Calculated properties

crystal  space group  functional  ΘD (elastic) [K]
Ga2PSb  Pmc21, No. 26  r2SCAN meta-GGA  336.0